Computed values

compound  space group  system  theory  remark  surface energy [J/m²]
In₅N₂As₂Sb(112̄0) surface  R3m  8.0 Å film  vdW-DF2  doubtful: it includes the strain energy of another functional's geometry  0.11
CdPbAsP(010) surface  Cc  12.9 Å film  r2SCAN  -  0.53
Ru2Si  Pnma  (010) surface, 8.0 Å film  PET-OMat-S (machine-learned potential)  -  2.21
Ti₄C₂GeSn(112̄0) surface  P6̄m2  6.2 Å film  PET-OMat-S (machine-learned potential)  -  2.05